formula & case & theory & remark & result \\
\hline
NH3 adsorbed on Mo(110) precovered with 1.8 CH2CHCHCH2 per nm² & 1.12 nm² cell & rev-vdW-DF2 & this method missed its lab check on clean surfaces; the layer has a lower arrangement that the search missed & binding energy to the surface (negative if bound) -0.97 eV; adsorption energy penalty vs. the clean surface (positive = weaker binding) 0.15 eV \\
IrCp(CO)2 adsorbed on Ir(100) & - & rev-vdW-DF2 & this method missed its lab check; an adsorbate's ring lies on the surface, and has nearly left its metal & binding energy to the surface (negative if bound) -4.70 eV; E_f (vs. Ir(s), CH4(g), H2O(g), H2(g)) 5.63 eV \\